First-principles data

compound	case	theory	remark	lg(r$_{net}$ / s⁻¹) per site, competing pathways excluded, T = 150 °C	lg(r$_{net}$ / s⁻¹) per site, competing pathways excluded, T = 250 °C	lg(r$_{net}$ / s⁻¹) per site, competing pathways excluded, T = 350 °C	lg(r$_{net}$ / s⁻¹) per site, competing pathways excluded, T = 450 °C
a-SiO$_{2}$ (4.1 OH/nm²)	reaction O-H* + SiMe3Cl → O-SiMe3* + HCl (SiMe3Cl = chlorotrimethylsilane), supercell area 1.45 nm², p$_{gas}$ = 10 Pa	transition-state theory on HSE06-D3(BJ)//r²SCAN+rVV10	r2SCAN+rVV10 missed its lab check on sticking probabilities; one patch of a glass that a learned potential made; the slab has a lower form	-8.4	-6.9	-5.9	-5.2